Simulation summary

In-Ga-Zn oxide (amorphous, 1:3:6 metal atomic ratio), Ga atom (with a share of the trapped electrons; neighbours O at 1.82, 1.85 and 2.00 Å; nearest metal Ga at 2.53 Å; 1.67 Å from the defect) at an O vacancy (charge 0; the missing O was bonded to 1 In, 2 Ga and 1 Zn; nearest metals Ga at 1.6 Å, Ga at 1.7 Å, Zn at 1.8 Å, In at 2.8 Å and Ga at 3.2 Å); r2SCAN (remark: such values missed their lab check; a learned potential made the glass); quadrupole coupling C_Q of ⁷¹Ga: 24.2 MHz; field-gradient asymmetry η: 0.83
In-Ga-Zn oxide (amorphous, 5:1:3 metal atomic ratio), O atom (neighbours Ga at 1.87 Å (which has 4 O), Zn at 1.88 Å (3 O), Zn at 1.91 Å (4 O); 2.86 Å from the defect) at an O vacancy (charge +2; the missing O was bonded to 2 In and 2 Zn; nearest metals In at 2.4 Å, Zn at 2.5 Å, Zn at 2.5 Å, In at 2.7 Å and Zn at 3.0 Å); LAK on r2SCAN geometries (remark: such values missed their lab check; a learned potential made the glass); quadrupole coupling C_Q of ¹⁷O: 5.13 MHz; field-gradient asymmetry η: 0.39